Q: What does RPBE ΔSCF on r²SCAN+rVV10 geometries give for a C atom (in CHF3, which has no bond to the surface; bonded to H and 3 F) of reacted CF3 (turned into CHF3 (with H from the slab, with no bond to the surface)) on Ru(0001), with a full layer of H in fcc hollows (coverage 0.99 per nm²) (remark: its lab check passed, but had no case like this; other products may be lower)?
A: The BE(C 1s) relative to the Fermi edge with single-line experimental calibration is 291.71 eV.

Task: estimate the RPBE result for Ir (Fm3̄m) ([100] tensile deformation with full transverse and shear relaxation) (remark: past the first instability in r2SCAN).
Answer: σ_true at 27.5% tensile strain 44.9 GPa and σ_true at 30% tensile strain 44.2 GPa

Task: estimate the r²SCAN result for P occupying a Sc site at the coincidence-site-lattice Σ3 (112)[11̄0] symmetric tilt boundary in L1_2 Al₃Sc (replacing scandium 2.0 Å from the grain-boundary plane, one solute atom for every 1.64 nm²) (remark: not checked against measurements; the solute relaxes over 1 Å off that site).
Answer: E_seg vs. substitutional solute in bulk Al₃Sc (E_seg < 0: segregation favored) -0.68 eV

Q: What does PBEsol give for the band of the rock of CH3 bonded to Si (mixed with the antisymmetric Si-C stretch of CH3 bonded to Si; the 3rd highest in wavenumber of 3 such; 3 modes per cell) at the reacting site after the step SiMe3(NMe2) → SiMe3* + NMe2* on HfO₂(1̄11) (monoclinic, clean surface) (1.3 nm² surface cell) (remark: not checked against measurements; the product may have lower forms)?
A: The IR intensity per cell from the dynamic dipole normal to the surface is 0.2 km/mol.

Task: estimate the transition-state theory on optB88-vdW//r²SCAN+rVV10 result for phenylphosphonic acid adsorbed on amorphous Al₂O₃ with 7.2×10¹⁴ OH/cm² (1.11 nm² periodic slab, gas held at 10 Pa) (remark: not checked against measurements; includes a surface proton's move; one patch of a glass that a learned potential made; the slab has a lower form).
Answer: log10 of the equilibrium fractional coverage by the intact molecule at 250 °C, ignoring reactions 0.0

Q: What does r²SCAN+rVV10//rev-vdW-DF2 give for the reaction RuO* → Ru* + O* on Ru/Si-terminated CsCl-type RuSi(110) (remark: this method puts whole depositions too far uphill)?
A: The ΔE_rxn (species adsorbed separately) is -0.58 eV.

Q: What does r²SCAN give for carbon in an interstitial position (Cᵢ) in ZrHfO₄ (Cmmm)?
A: The Bader charge of the C atom in charge state +4 is 1.99 e, the Bader charge of the C atom in charge state +2 is 1.20 e, the Bader charge of the C atom in charge state 0 is 0.13 e and the Bader charge of the C atom in charge state -2 is -0.98 e.

Task: estimate the harmonic transition-state theory on RPBE//rev-vdW-DF2 result for the elementary step Al(CH₃CH(CH₂)CH₃)2(Me-amd)* → Al(CH₃CH(CH₂)CH₃)(Me-amd)* + CH₃CH(CH₂)CH₃* over NiAl(110) with mixed Al/Ni termination (Me-amd: N,N'-dimethylacetamidinate) (remark: the reactant is unbound in this method, so this means little).
Answer: log10 of the forward rate coefficient in s⁻¹ at 200 °C 10.1, log10 of the forward rate coefficient in s⁻¹ at 300 °C 10.7 and log10 of the forward rate coefficient in s⁻¹ at 400 °C 11.1

Task: estimate the r²SCAN+rVV10 result for a gain peak (mostly the Ge-H stretch of GeH bonded to two Ge) in the infrared difference spectrum (after less before, reacting groups only, field normal to the surface, 20 cm-1 line width) of the step H* + H* → H2(g) (with both atoms from the first of two neighbouring top atoms that aren't dimerised (GeH-H and GeH-H); each site atom also has an outer H) on Ge(001)-2x1 with a chemisorbed H layer (2.6 nm² surface cell) (remark: the product may have lower forms).
Answer: harmonic frequency ω 2056 1/cm

Q: What does rev-vdW-DF2 give for P on S's site in free-standing monolayer 1T-PtS2 (remark: a lower bound, as the guest's own compounds aren't counted; not checked against measurements)?
A: The E_f(q=0) under Pt-rich conditions with black P as the P reference is 0.57 eV and the E_f(q=0) under S-rich conditions with black P as the P reference is 1.07 eV.

Task: estimate the HSE06 result for an O vacancy holding one H (charge 0; as H on metal; the missing O was bonded to 3 Ga; nearest metals Ga at 1.7 Å, Ga at 2.0 Å, Ga at 2.2 Å, Ga at 3.0 Å and Ga at 3.4 Å) in non-crystalline Ga₂O₃ (remark: not checked against measurements; a learned potential made the glass).
Answer: E_q − ½(E_(q−1) + E_(q+1)) (> 0: charge state q never stable) 1.41 eV

Q: What does r²SCAN + Boltzmann transport with a constant mean free path give for Ni₃SrGe₂ (P6₃/mmc) (r2SCAN lattice parameters and atomic positions) (remark: not checked against measurements)?
A: The transverse orbital magnetoresistance ratio averaged over three axes for field times mean free path of 100 T nm is 1.9 %, the transverse orbital magnetoresistance ratio averaged over three axes for field times mean free path of 1000 T nm is 41 %, the longitudinal orbital MR (three-axis average, field × mean free path = 100 T nm) is 1.1 % and the longitudinal orbital MR (three-axis average, field × mean free path = 1000 T nm) is 8.9 %.

Q: What does r²SCAN+rVV10 give for Pca2₁ ZrO₂ with 6.25% Y on cation sites, compensated by vacancies on 1.56% of O sites ((001) film, 0% biaxial strain, Zr₃₀Y₂O₆₃ SQS cell, single domain, axis 1 = long axis, axis 3 ∥ P (fluorite reference))?
A: The clamped-ion piezoelectric stress constant e33 is 0.61 C m⁻², the e33 (internal-strain contribution) is -2.12 C m⁻² and the elastic constant C33 without internal-strain relaxation is 416 GPa.

Task: estimate the LAK on r²SCAN geometries result for an O atom (bonded to 2 In and 1 Ga; 2.95 Å from the defect) at interstitial H (charge +1; as a hydroxyl; nearest metals Zn at 2.3 Å, Ga at 2.5 Å, In at 2.6 Å, Zn at 2.8 Å and In at 2.9 Å) in reduced-density amorphous InGaZnO₄ (ρ = 5.53 g cm⁻³) (remark: such values missed their lab check; a learned potential made the glass).
Answer: ¹⁷O quadrupole coupling C_Q (eQV_zz/h) 4.32 MHz

Task: estimate the LAK on r²SCAN geometries result for a Ga atom (bonded to 5 O at 1.88 to 2.04 Å) (the higher in coupling of 2 such) in amorphous InGaZnO_x (In/Ga/Zn molar ratio 1/2/1) (sample 4, generated by quenching, no defect introduced) (remark: such values missed their lab check; a learned potential made the glass).
Answer: ⁷¹Ga quadrupolar coupling constant C_Q 14.8 MHz

Q: What does rev-vdW-DF2 give for Co(PF₃)(ads) → Co(ads) + PF₃(ads) on Co(0001) (remark: this method puts whole depositions too far uphill; a bond is so stretched that an adsorbate may be little more than its pieces; a ligand is bound by another atom than usual)?
A: The ΔE_rxn (species adsorbed separately) is -0.09 eV.